First-principles data

Compound, Space group, Case, Theory, Remark, Principal value of A(⁶⁹Ga) closest to zero [MHz], Middle principal value of A(⁶⁹Ga) by magnitude [MHz], Gallium-69 hyperfine parameter along the principal axis of strongest coupling [MHz]
wurtzite GaN, P63mc, "Li on Ga's site next to interstitial F, charge -2, spin 1/2, about Cs symmetry, nucleus: Ga with 4 N at 1.88 to 1.97 Å, 1.88 Å from the atom with the most spin", HSE, the isotropic part lacks core polarization, -96.2, -103, -103
monoclinic gallia, -, "Sn–C complex (Sn_Ga–C_O), charge 0, spin 1/2, on the Ga site with 6 O at a mean 2.00 Å and the O site with 3 Ga at a mean 1.87 Å, about Cs symmetry, nucleus: Ga with 3 O at 1.86 to 1.89 Å and 1 C at 1.87 Å, 1.87 Å from the atom with the most spin, mean of 2 alike", HSE, this charge is never the stable one; the isotropic part lacks core polarization, -159, -174, -178